DFT results

Task: estimate the r2SCAN+U+rVV10 result for Cl12 Fe3 Tl4 (I4/mmm, #139).
Answer: V/N 24.8 Å^3/atom

Task: estimate the DFT (r2SCAN) result for Cu2 Fe1 Mn1 S4 (Pm, #6).
Answer: V/N 18.5 Å^3/atom

Q: What does r2SCAN+rVV10 give for KAg2VS4 (P2)?
A: The V/N is 26.0 Å^3/atom.

Q: What does r2SCAN+rVV10 give for C1 Mn1 N2 (Pnma, #62)?
A: The V/N is 12.8 Å^3/atom.

Q: What does DFT (PBE) give for TiH2(BH4) (Pban)?
A: The V/N is 6.2 Å^3/atom.

Q: What does DFT (r2SCAN) give for Cs2AgGdBr6 (Fm-3m)?
A: The V/N is 36.2 Å^3/atom.

Q: What does r2SCAN+D4 give for O (C2/m, #12)?
A: The V/N is 14.7 Å^3/atom.

Q: What does vdW-DF3-opt2 give for CdCl2-type CdBr2 (R-3m)?
A: The V/N is 28.7 Å^3/atom.